When trimethylgallium adsorbed on a full inhibitor layer of aniline (bound by aniline + OH* → C6H6N* + H2O; 4.2 per nm²) on amorphous HfO2 with 6.7 OH per nm² (1.19 nm² cell) is calculated with HSE06-D3(BJ)//r²SCAN+rVV10 (remark: not checked against measurements; one patch of a glass that a learned potential made), the adsorption energy for molecular (undissociated) adsorption, negative if favourable is -0.58 eV. When the reaction [C6H6N]* + Hf(MeCp)2Me2 → Me* + [C6H6N]Hf(MeCp)2Me (Hf(MeCp)2Me2 = dimethylbis(methylcyclopentadienyl)hafnium) at a full inhibitor layer of aniline (bound by aniline → C6H6N* + ½ H2; 5.4 per nm²), less one molecule per cell, on bare Cu(111) surface (10 Pa gas pressure, 1.48 nm² cell) is calculated with transition-state theory on rev-vdW-DF2//r²SCAN+rVV10 (remark: not checked against measurements; a higher saddle may lie on the way; a lower path may exist; a surface atom is drawn up, over an unknown barrier; an inhibitor lifts off the surface, over an unknown barrier; an unconfirmed saddle; with estimated vibrations), the Arrhenius parameter E_a for the rate constant from the adsorbed state at 250 °C is 2.06 eV, the log10 of the rate constant from the adsorbed state in s⁻¹ at 250 °C is -7.7, the log10 of the reverse rate constant in s⁻¹ at 250 °C is 6.6 and the log10 of the reaction probability at 250 °C is -21.3. When the reaction [C7H5O2]* + MoCl5 → Cl* + [C7H5O2]MoCl4 at a full inhibitor layer of benzoic acid (bound by PhCOOH + OH* → C7H5O2* + H2O; 3.4 per nm²), less one molecule per cell, on a-SiO2 with an OH site density of 4.1 sites/nm² (A = 1.45 nm² per cell) is calculated with r²SCAN+rVV10 (remark: not checked against measurements; one patch of a glass that a learned potential made; the slab has a lower form), the E_TS − E(separated reactants) is 0.88 eV, the energy barrier with respect to the adsorbed state is 2.20 eV, the reaction energy to the adsorbed products, relative to the separated reactants is -0.42 eV and the reaction energy including product desorption, relative to the separated reactants is 0.19 eV. When MoCl5 adsorbed on a full inhibitor layer of butanoic acid (bound by nPrCOOH → C4H7O2* + ½ H2; 5.6 per nm²), less one molecule per cell, on bare TiN(100) (1.78 nm² cell) is calculated with r²SCAN+rVV10 (remark: not checked against measurements; it binds more strongly between the inhibitors; the adsorbed precursor is ionized, so this holds only at about one per cell), the adsorption energy for molecular (undissociated) adsorption, negative if favourable is -2.16 eV. When WF6 adsorbed on a full inhibitor layer of (dimethylamino)trimethylsilane (bound by SiMe3(NMe2) + H* → SiC3H9* + C2H7N; 2.7 per nm²) on a-Al2O3 with an OH site density of 7.2 sites/nm² (A = 1.11 nm² per cell) is calculated with rev-vdW-DF2//r²SCAN+rVV10 (remark: not checked against measurements; one patch of a glass that a learned potential made; the slab has a lower form), the adsorption energy for molecular (undissociated) adsorption, negative if favourable is -0.21 eV. We ran r²SCAN+rVV10 on the reaction Ru(acac)2(CO)2 → Ru(acac)2(CO)* + CO (Ru(acac)2(CO)2 = bis(acetylacetonato)dicarbonylruthenium) on hydroxylated m-ZrO2(-111) surface (4.5 bridging OH/nm²) (A = 1.33 nm² per cell) and found that its QTAIM charge of the reacting O atom at the transition state is -1.26 e, its QTAIM charge of the reacting Ru atom at the transition state is 1.42 e and its QTAIM charge of the reacting C atom at the transition state is 1.19 e. We ran rev-vdW-DF2//r²SCAN+rVV10 on the reaction N-H* + MoO2Cl2 → N-MoO2Cl* + HCl on θ-TaN(0001), with a full layer of NH in the places of the next N (0.89 nm² cell) (remark: r2SCAN+rVV10 missed its lab check on barriers; its electronic state is in doubt) and found that its E_TS − E(separated reactants) is 0.28 eV. When MoCl5 adsorbed on a full inhibitor layer of 1-octanethiol (bound by OctSH → C8H17S* + ½ H2; 6.1 per nm²), less one molecule per cell, on bare W(110) surface (A = 1.48 nm² per cell) is calculated with optB88-vdW//r²SCAN+rVV10 (remark: not checked against measurements; it binds more strongly between the inhibitors; the adsorbed precursor is ionized, so this holds only at about one per cell), the adsorption energy for molecular (undissociated) adsorption, negative if favourable is -1.20 eV. We ran transition-state theory on optB88-vdW//r²SCAN+rVV10 on the reaction Ru(C5H5)* + H2 → RuH(C5H5)* + H* (with that H on an atom that held the fragment) on a-TiO2 (4.1 OH nm⁻²) holding the O-Ru(C5H5)* left by the reaction of bis(cyclopentadienyl)ruthenium with O-H*, which releases cyclopentadiene (10 Pa gas pressure, 1.46 nm² cell) (remark: not checked against measurements; a lower path may exist; one patch of a glass that a learned potential made; the path runs on past a lower product) and found that its log10 of the reverse rate constant in s⁻¹ at 250 °C is 9.9. We ran r²SCAN+rVV10 on bis(ethylcyclopentadienyl)ruthenium adsorbed on a full inhibitor layer of butylsilane (bound by SiH3(nBu) → SiC4H10* + H2; 6.3 per nm²) on bare Ru(0001) (1.57 nm² cell) (remark: not checked against measurements; the reference layer relaxed to a lower form) and found that its adsorption energy for molecular (undissociated) adsorption, negative if favourable is -0.69 eV. When the reaction O-H* + Hf(NMe2)4 → O-Hf(NMe2)3* + HNMe2 (Hf(NMe2)4 = tetrakis(dimethylamido)hafnium) at a full inhibitor layer of pyridine (bound by pyridine → pyridine*; 1.9 per nm²) on native-oxide model for ruthenium consisting of a disordered RuO2 layer on Ru(0001) with 3.8 OH per square nanometre (10 Pa gas pressure, 1.57 nm² cell) is calculated with transition-state theory on r²SCAN+rVV10 (remark: not checked against measurements; one patch of a glass that a learned potential made; the reference layer relaxed to a lower form; with estimated vibrations), the Arrhenius parameter E_a for the rate constant from the adsorbed state at 250 °C is 0.02 eV, the log10 of the attempt frequency for reaction from the adsorbed state in s⁻¹ at 250 °C is 13.1, the log10 of the rate constant from the adsorbed state in s⁻¹ at 250 °C is 12.9, the log10 of the reverse rate constant in s⁻¹ at 250 °C is 4.8 and the log10 of the reaction probability at 250 °C is 0.0. When the reaction [C6H5O]* + Ru(EtCp)2 → EtCp* + [C6H5O]Ru(EtCp) (Ru(EtCp)2 = bis(ethylcyclopentadienyl)ruthenium) at a full inhibitor layer of phenol (bound by phenol → C6H5O* + H*; 1.7 per nm²), less one molecule per cell, on a-Si3N4 slab terminated by NH2 (4.3 nm⁻²) and NH (4.3 nm⁻²) (A = 1.16 nm² per cell) is calculated with ωB97M-V//r²SCAN+rVV10 (remark: not checked against measurements; from a constrained structure, not a true saddle; its edge-sharing tetrahedra may be unusually reactive; one patch of a glass that a learned potential made; the slab has a lower form), the E_TS − E(separated reactants) is 4.46 eV and the energy barrier with respect to the adsorbed state is 5.82 eV. When H2 adsorbed on Cu2O(100) with 5.6 bridging OH per nm² (a model of copper's native oxide), carrying the product of O-H* + Ru(EtCp)(NC4H4) → O-Ru(EtCp)* + pyrrole (10 Pa gas pressure, 1.43 nm² cell) is calculated with transition-state theory on rev-vdW-DF2//r²SCAN+rVV10 (remark: not checked against measurements; the precursor's own reaction is doubtful), the log10 of the fractional coverage of physisorbed or chemisorbed intact molecules in equilibrium with the gas at 250 °C, not counting reactions is -7.9.